Simulation summary

A (100) thin film of TiCoPtGa (about 10 Å thick, with Pb for the outermost Ga) was studied in HISS, where its work function equals 4.37 eV.
The (100) surface of Sc3Pd7 (C2/m) (14.1 Å film) was studied in HSE, where its work function equals 3.70 eV.
Within r²SCAN, the (10-10) surface of ScCoGe (P-62m) (22.0 Å film) is found to have a work function of 3.59 eV.
A (100) slab of iridium monoboride (#63) (4.0 Å film) was studied in DFT-LDA, where its work function equals 5.24 eV.
A (101) thin film of Ca2ScPd3 (about 10 Å thick (on the ordered crystal's own axes), with La for the outermost Ca) was studied in r²SCAN, where its work function equals 2.95 eV.
Within HSE, a (110) slab of Ca3Pd2As4 (#12) (8.1 Å film) is found to have a work function of 3.74 eV.
Within DFT-LDA, a (001) film of RuIr3Co (about 10 Å thick (on the ordered crystal's own axes), with Cu for the outermost Ir) is found to have a work function of 4.90 eV.
Within v2-sregTM, a (110) slab of MoRh2Al (#123) (6.0 Å film) is found to have a work function of 4.70 eV.